IrPtRh (I4mm, tetragonal) | HSE06 hybrid DFT | computed band gap 0.00 eV
alpha-CoI2 (P-3m1, trigonal) | HSE06 hybrid DFT | computed band gap 2.69 eV
C5H5N3OS (P21/c, monoclinic) | HSE06 hybrid DFT | computed band gap 4.20 eV
C20H40N4P2 (P-1, triclinic) | r2SCAN+rVV10 | computed band gap 2.97 eV